Simulation summary

Task: estimate the MACE-MPA-0 (machine-learned potential) result for tetragonal ZnBaSb2 (I4/mmm).
Answer: enthalpy of formation -0.61 eV atom⁻¹

Task: estimate the mBEEF result for La2Ag3Al4Ge (P-4m2) (remark: doubtful: it includes the strain energy of another functional's geometry).
Answer: enthalpy of formation -0.50 eV atom⁻¹

Task: estimate the DFT (PBEsol) result for cubic CuMo (Pm-3m).
Answer: enthalpy of formation 0.50 eV atom⁻¹

Q: What does DFT (LDA) give for tetragonal CuAuSrGe2 (I-4m2) (remark: doubtful: it includes the strain energy of another functional's geometry)?
A: The enthalpy of formation is -0.45 eV atom⁻¹.

Task: estimate the DFT (r2SCAN) result for tetragonal SnCuCoCr (P4/nmm) (remark: doubtful: it includes the strain energy of another functional's geometry).
Answer: enthalpy of formation 0.11 eV atom⁻¹

Q: What does PET-OMAD-S (machine-learned potential) give for Mg2Sc2Pd3Pt9 (Fmm2)?
A: The enthalpy of formation is -0.79 eV atom⁻¹.

Q: What does MS-B86bl give for Ba6MgLi (I4/mmm) (remark: doubtful: it includes the strain energy of another functional's geometry)?
A: The enthalpy of formation is 0.00 eV atom⁻¹.

Q: What does vdW-DF-C09 give for Pd5Ag2Se (I4mm)?
A: The enthalpy of formation is -0.05 eV atom⁻¹.

Q: What does mBEEF give for hexagonal PbTi4Sb (P-6m2)?
A: The enthalpy of formation is -0.30 eV atom⁻¹.

Q: What does TM give for tetragonal Ir4WMoSi2 (P4/mmm) (remark: doubtful: it includes the strain energy of another functional's geometry)?
A: The enthalpy of formation is -0.48 eV atom⁻¹.

Q: What does PET-OMat-S (machine-learned potential) give for orthorhombic ErMg3Te4 (Cmmm)?
A: The enthalpy of formation is -0.91 eV atom⁻¹.

Task: estimate the DFT (r2SCAN) result for orthorhombic AgGaSe2 (AGSe) (Ibam).
Answer: enthalpy of formation -0.45 eV atom⁻¹
Measurements on AgGaSe2 (I-42d) find a formation enthalpy of -239.4 kJ/mol (298 K, EMF).